Computed values

| Crystal | Space group | System | Functional | Remark | Result |
|---|---|---|---|---|---|
| superlattice of alternating (001) layers of perovskite SrZrO3 and BaZrO3 | - | 1/1 cation-layer repeat, stress σ = 0, SG P21/m, axes apc ≤ bpc | DFT (LDA) | not checked against measurements | unit-cell edge length a 4.088 Å; unit cell parameter b 4.115 Å; unit-cell edge length c 4.106 Å; V/Z 69.08 Å3; average inter-octahedral bond angle at the shared anions 161.1 degrees; maximum lattice angle deviation from 90° 0.2 degrees |
| HfO2(001) (monoclinic, clean surface) | - | surface O atom (bonded to 2 Hf, and to Al of the adsorbate; level with the adsorbate-free surface's top heavy atom) beside intact adsorbed AlMe3, surface concentration Γ = 0.95 nm⁻² | r2SCAN ΔSCF on r2SCAN+rVV10 geometries | its lab check passed, but had no case like this; the surface is metastable, as it has a lower form; at best metastable, as a reacted form is lower | O 1s binding energy (referenced to the vacuum level of the adsorbate-free surface, calibrated to one measured line) 535.94 eV; O 1s binding energy shift relative to the substrate peak -0.10 eV; initial-state O 1s chemical shift referenced to the substrate signal -0.40 eV; final-state contribution to the O 1s core-level shift relative to the substrate peak 0.30 eV |
| bixbyite In2O3 | Ia-3 | Bi on In's site, charge +1, spin 1/2, on the In site with 6 O at a mean 2.19 Å, about C2 symmetry, nucleus: O with 3 In at 2.17 to 2.26 Å and 1 Bi at 2.23 Å, 2.23 Å from the atom with the most spin, mean of 2 alike | r2SCAN on HSE06 geometries | in a test radical the isotropic part was over 25% off the all-electron value | isotropic part of the ¹⁷O hyperfine tensor -52.3 MHz; ¹⁷O anisotropic HFCC A_aniso (A∥ = A_iso + 2A_aniso) -16.1 MHz |
| O3 adsorbed on Rh(111) precovered with 2.5 Me-amd per nm² | - | 1.57 nm² cell, Me-amd: N,N'-dimethylacetamidinate | rev-vdW-DF2 | includes a transfer of charge that depends on the cell, and is probably overstated; an adsorbed state may be short-lived; only a state on top of the layer, and a chemisorbed one may have been missed; it may split as it lands | Bader charge on the adsorbate (net) -0.66 e; change in work function due to adsorption 1.20 eV; highest adsorbate normal-mode frequency (harmonic approximation) 990 1/cm |
| solid Cu(hfac)2(C4H4N2) (C4H4N2 has SMILES c1cncnc1) | - | molecules joined by long bonds, space group I41cd, 8 formula units per primitive cell | rev-vdW-DF2 | - | mean Cu-O bond length 1.982 Å; mean Cu-N bond length 2.013 Å; min. intermol. O-H dist. 2.33 Å; min. intermol. F-C dist. 2.94 Å; shortest intermolecular F···F distance 2.65 Å; min. intermol. Cu-N dist. 2.39 Å |
| Mg-substituted wurtzite BeO (16.7% cation-site substitution) | - | stress-free, one Be40Mg8O48 SQS, homogeneous ferroelectric reversal along the path through the layered-hexagonal nonpolar reference | r2SCAN+rVV10 | - | volume per cation site (TS) 16.41 Å3; axial ratio c/a at the transition state 1.715; calculated electronic band gap (at the transition state) 6.0 eV |
| Ge(110) surface with Cl termination | - | reaction PH3(g) + Cl* → PH2* + HCl(g) (exchange with a surface group; the two bonds swap partners) at a surface Ge atom, surface cell area 1.36 nm² | rev-vdW-DF2//r2SCAN+rVV10 | not checked against measurements; includes the strain of a crowded layer | ΔE_ads before reaction (negative if bound) -0.27 eV; E(separated products) − E(separated reactants) -0.06 eV; reaction energy from separated reactants to adsorbed products, before desorption -0.24 eV; desorption energy of the gas-phase product 0.18 eV |
| alpha-quartz SiO2 | P3221 | Hf on Si's site next to Sn on Si's site, charge +1, spin 1/2, about C1 symmetry | DD-PBE0 on HSE06 geometries | - | net spin magnetization summed over all Hf sites -0.01 electrons; net spin magnetization summed over all O sites 1.02 electrons; net spin magnetization summed over all Si sites 0.00 electrons; net spin magnetization summed over all Sn sites -0.01 electrons |
| an S vacancy with added H near the interface of amorphous SiO2 on monolayer MoS2 | - | 1.5 Å into the monolayer MoS2 from interface 1 | r2SCAN+rVV10 | one site in one model; not checked against measurements | binding energy with respect to atomic H (positive = exothermic binding), q = 0 → 0 2.70 eV; Eb (>0 bound, free H atom reference) with EF at the VBM of ML MoS2 3.18 eV; binding energy of H relative to the free atom (positive = bound), Fermi energy at the gap centre of monolayer MoS2 2.70 eV |
| Ru(0001), with a quarter layer of O in hcp hollows (2×2) | - | recoil ejection of O from the surface, kick 25° from the outward normal at a random open azimuth to the O atom, which has 3 O-Ru bonds to the surface and is outermost, 1.01 nm² cell at 0 K, one trajectory after a recoil of 7.612 eV | r2SCAN molecular dynamics | - | magnetization integrated over the atomic spheres of the O at 6.8 fs 0.00 μ_B; magnetization integrated over the atomic spheres of the O at 13.69 fs 0.66 μ_B; magnetization integrated over the atomic spheres of the O at 25.16 fs 1.15 μ_B; magnetization integrated over the atomic spheres of the O at 38.81 fs 1.33 μ_B; magnetization integrated over the atomic spheres of the O at 59.79 fs 1.43 μ_B |
| Ta_3 adsorbed on pristine CoSi2(111) with an outermost Si-Co-Si trilayer | - | most stable structure located, not reacted with the substrate | r2SCAN+rVV10 | this method missed its lab check; a much lower form counts as reacted only by a slightly stretched bond; rests on an intact structure that is metastable against reacting with the surface | cluster binding energy per atom vs. separated adatoms on the surface (positive = bound) -0.81 eV; energy required to detach a single atom from the cluster onto the bare surface as an isolated adatom 0.13 eV; formation energy per atom relative to the bulk metal 0.46 eV; Eb/n relative to isolated gas-phase atoms (positive = bound) 7.85 eV |
| hydrogen-terminated silicon (110) with one Si-H bond per top-layer atom | - | etch step (*Si)(*SiH)2Si• + FNO(g) → (*Si)(*SiH)2SiF + NO(g) (the dangling bond taking F from FNO), 1.25 nm² supercell | HSE06-D3(BJ)//r2SCAN+rVV10 | this method missed its lab check on barriers; other bonds change too; semilocal DFT tends to lower or remove radicals' barriers | barrier height relative to the separated reactants -0.97 eV |
| theta-Al2O3 | C2/m | Hf_Al-V_Al pair, charge +1, spin 3/2, on the Al site with 4 O at a mean 1.77 Å and the Al site with 4 O at a mean 1.77 Å, about Cs symmetry, nucleus: O with 3 Al at 1.76 to 1.89 Å, 2.46 Å from the atom with the most spin, mean of 2 alike | hybrid DFT (HSE06) | the ground state is unsure | isotropic part of the ¹⁷O hyperfine tensor -9.32 MHz; ¹⁷O anisotropic HFCC A_aniso (A∥ = A_iso + 2A_aniso) -6.08 MHz; ¹⁷O quadrupolar coupling constant CQ 1.83 MHz; quadrupolar asymmetry parameter ηQ 0.63; N↑ − N↓ in the atom's Voronoi cell 0.101 electrons; s contribution to the site's PAW-sphere spin magnetisation 0.004 electrons |
| Pb_1 on monolayer WSe2 | - | - | transition-state theory on r2SCAN+rVV10 | this method missed its lab check on barriers | jump rate per path along the easiest diffusion direction at 25 °C 2.6e+07 s⁻¹; jump rate per path along the easiest diffusion direction at 100 °C 1.7e+08 s⁻¹; jump rate per path along the easiest diffusion direction at 250 °C 1.5e+09 s⁻¹; jump rate per path along the easiest diffusion direction at 400 °C 5.1e+09 s⁻¹ |
| monoclinic (P21/c) HfO2 with Al on 3.12% of the cation sites and P on 3.12% of the cation sites | - | stress-free, one quasi-random Hf30AlPO64 cell | r2SCAN+rVV10 | - | CN_eff(O) 3.2; average first-shell bond length of O 2.077 Å |
| amorphous phase of ZnSnO3 | - | reaction Sn-O + NH3 → Sn-NH2 + H-O of one molecule with one Sn-O bond, single site picked for low TS energy, d(Sn–O) = 1.96 Å, attacked Sn coordination 5 O, leaving O coordination 1 Sn + 2 Zn, angles to the bond at that O = 110°, 112° | r2SCAN+rVV10 | not checked against measurements; a learned potential made the glass; other bonds change too; the search is unsure in glasses with a metal; includes a lasting rearrangement of the glass | initial-state energy (molecule next to the bond) referenced to the free gas and the bare glass 0.46 eV |